Calculated properties

We ran r²SCAN+rVV10 on a top Ti atom (originally bonded to 5 O) carrying 1 CH3COO (the surface has 1 H on its O atoms) on bare anatase TiO2(101) (1.55 nm² cell) and found that its atoms-in-molecules (AIM) Bader charge of Ti is 2.35 e, its total net charge on the ligands (Bader) is -0.64 e, its outward shift of the Ti atom is 0.22 Å, its smallest bond length linking the titanium atom to the surface is 1.82 Å and its CN of Ti to the surface (remaining bonds, excluding ligands) is 5.